{"compound": "orthorhombic Al2 Ga1 Ni1 Rh2 Ti3", "space_group": "Amm2, #38", "system": "neutral vacant rhodium site, supercell size: 27 atoms, reference: pure elements", "method": "r2SCAN", "formation energy E_f [eV]": 3.4}
{"compound": "LiScI4", "space_group": "C2/m", "system": "sheet, 2 layers", "method": "HSE06+D3", "cleavage energy [J m-2]": 0.1}